Computed values

According to PBEsol, Ni4MoTi (F-43m) has a net moment of 0.3 μB/atom. According to PW91, ZnMnS2 (Cm) ((010) biaxial strain, ε = +1.5%) has a net moment of 0.0 μB/atom. At the PBE level, beta-iron monoboride (in the ferromagnetic phase) shows a net moment of 0.6 μB/atom. As measured, FeB (Pnma) has a saturation moment per atom of 0.56 μB (extrapolated to 0 K). According to HSE06, VTiO4 (Cmmm) has a net moment of 0.2 μB/atom.